DFT results

Mn2LuPbTe8 (space group P4mm), wavelength: 633, thickness: 10; r2SCAN+rVV10, for the best-conducting or the mean polarisation; lowest plasmon energy for the most conductive or the average polarisation 2.05 eV
Si3As2Se8 (space group Pccm); r2SCAN, for the best-conducting or the mean polarisation; lowest plasmon energy for the most conductive or the average polarisation 2.37 eV